First-principles data

Within transition-state theory on HSE06-D3(BJ)//r2SCAN+rVV10, the reaction N-SiHCl2* + NH3 → N-SiHCl(NH2)* + HCl (co-reactant's ligand exchange; following N-H* + SiHCl3 → N-SiHCl2* + HCl; the grafted Si is bonded to one NH of the surface) on β-Si3N4(0001) with 6.0 NH2 and 6.0 NH per nm² (1.50 nm² cell) (remark: r2SCAN+rVV10 missed its lab check on barriers; the products lie above the transition state) is found to have a log k (base 10, s⁻¹) referenced to the adsorbed state, T = 300 °C of 11.2 and a log k (base 10, s⁻¹) referenced to the adsorbed state, T = 400 °C of 11.6. The reaction Si-N + HF → Si-F + H-N of one molecule with one Si-N bond in amorphous Si2N2O (at one 1.75 Å bond picked as typical, with the attacked Si bonded to 1 O and 3 N, and the leaving N to 3 Si at angles of 87° and 134° to the bond) was studied in rev-vdW-DF2 on r2SCAN+rVV10 geometries (remark: not checked against measurements; a learned potential made the glass), where its initial-state energy (molecule next to the bond) referenced to the free gas and the bare glass equals -0.52 eV. Within r2SCAN+rVV10, anatase TiO2 with 1 Ti replaced by Si in a supercell of 8 formula units (P-42m film, (001) orientation, biaxial strain of +2%, a ≤ b along the ideal anatase axes) (remark: this method missed its lab check; r2SCAN+rVV10 missed a lab check of how strain shifts anatase's soft mode) is found to have a polar soft-mode frequency ωSM along a of 38 cm^-1, a soft-mode frequency along the b axis of 38 cm^-1, a frequency of the c-polarised soft phonon of 233 cm^-1, a soft-mode fraction of the ionic dielectric tensor component ε_ion,aa of 0.30, a soft-mode fraction of the ionic dielectric tensor component ε_ion,bb of 0.30 and a soft-mode dielectric strength normalised to the sum over all polar phonons (E ∥ c) of 0.13. Within r²SCAN, the Cs-Ga compound CsGa7 (R-3m, rhombohedral) is found to have a lattice parameter a (hexagonal setting) of 6.640 Å and a c_hex of 28.905 Å.